LiZn(CO$_{3}$)(OH) (Pmn2$_{1}$, no. 31), O vacancy (V$_{O}$), site 2a at 0 0.53 0.94, in the growth that favours it most | r2SCAN with HSE06 band edges (remark: further charges may be stable) | defect formation energy of the +2 charge state for E$_{F}$ at the valence band edge: -1.67 eV | defect formation energy of the +1 charge state for E$_{F}$ at the valence band edge: 0.96 eV | defect formation energy of the 0 charge state for E$_{F}$ at the valence band edge: 1.96 eV